According to r2SCAN molecular dynamics, the recoil ejection of SiBr from the surface of clean Si(100)-p(2×2) (buckled dimers) + 0.8 HBr/nm² (recoil group: whole SiBr, direction: outward normal, Si-Si bonds to surface: 3, depth of group's Si below highest atom: 2.09 Å, cell: 1.18 nm², temperature: 0 K) (remark: not checked against measurements) has an estimated outward translational kinetic energy of emitted SiBr far from the surface, given a recoil of 22.24 eV of 12.34 eV. According to r2SCAN ΔSCF, an O atom (neighbours Ga at 1.85 Å (which has 4 O), Ga at 1.92 Å (5 O), In at 2.06 Å (4 O)) in a-InGaZnO (In:Ga:Zn = 1:2:1) (quenched structure 6, no defects) (remark: not checked against measurements; a learned potential made the glass) has a ΔEB(O 1s) with respect to the pristine-film O average of 0.04 eV. According to HSE06-D3(BJ)//r2SCAN+rVV10, the etch step (*F)2(*O)(*OH)2AlF → the surface without it + AlF3(g) (AlF3 leaving; once the site has reacted with 3 HF) on clean α-Al2O3(1-102) surface (A_cell = 1.22 nm²) (remark: not checked against measurements; it's only for a move to another site; other bonds change too; the saddle may be that of another motion) has an overall energy barrier (largest increase from any state to a subsequent one, including desorption) of 4.24 eV. At the DFT-PBEsol level, the band of the umbrella of CH3 bonded to N (2 modes per cell) at the reacting site before the step (O)2Hf(NEtMe)2* + H2O → (O)2Hf(NEtMe)(OH)* + HNEtMe (earlier: Hf(NEtMe)4 binds at O-H and loses NEtMe as HNEtMe, then the grafted group loses NEtMe as HNEtMe to another O-H) on amorphous SiO2 with 4.1 OH per nm² (1.5 nm² cell) (remark: not checked against measurements; one small patch, and a learned potential made the glass; rough, from few k-points) shows an in-plane infrared intensity Ix + Iy per cell of 8.3 km/mol.